Calculated properties

ordered MgSe0.5S0.5 (R-3m, rhombohedral) / DFT-r2SCAN / nearest-neighbour bond length d(Mg–S): 2.64 Å / nearest-neighbour bond length d(Mg–Se): 2.70 Å
Pt3Se4 (R-3m, rhombohedral) / r2SCAN+rVV10 / nearest-neighbour bond length d(Pt–Se): 2.44 Å